Calculated properties

Calculations on CaTi(BO3)2 (space group R-3) with r2SCAN shifted to the HSE06 gap yield a threshold energy for direct absorption of 1 per micrometer of 4.91 eV, a calculated absorption threshold measured from the band-gap energy of 0.01 eV, a threshold energy for direct absorption of 10 per micrometer of 5.04 eV, a direct optical absorption coefficient α at λ = 589 nm of 0.00 per μm and a theoretical maximum power conversion efficiency of a 0.5 μm thick solar cell from direct absorption of 0.0 %. With r2SCAN+rVV10 shifted to the HSE06 gap, we obtain for monoclinic IrGaCl6 (space group #5) a threshold energy for direct absorption of 1 per micrometer of 3.92 eV, a calculated absorption threshold measured from the band-gap energy of 0.17 eV, a threshold energy for direct absorption of 10 per micrometer of 4.07 eV, a direct optical absorption coefficient α at λ = 589 nm of 0.00 per μm and a theoretical maximum power conversion efficiency of a 0.5 μm thick solar cell from direct absorption of 0.1 %. With r2SCAN shifted to the HSE06 gap, we obtain for Ca3Be2(HPO4)2(PO4)2·4H2O (space group P-1) a threshold energy for direct absorption of 1 per micrometer of 8.35 eV, a calculated absorption threshold measured from the band-gap energy of 1.03 eV, a threshold energy for direct absorption of 10 per micrometer of 8.95 eV, a direct optical absorption coefficient α at λ = 589 nm of 0.00 per μm and a theoretical maximum power conversion efficiency of a 0.5 μm thick solar cell from direct absorption of 0.0 %. Calculations on monoclinic C12H20O2 (space group #4) with r2SCAN+rVV10 shifted to the HSE06 gap yield a threshold energy for direct absorption of 1 per micrometer of 5.79 eV, a calculated absorption threshold measured from the band-gap energy of 0.01 eV, a threshold energy for direct absorption of 10 per micrometer of 5.91 eV, a direct optical absorption coefficient α at λ = 589 nm of 0.00 per μm and a theoretical maximum power conversion efficiency of a 0.5 μm thick solar cell from direct absorption of 0.0 %.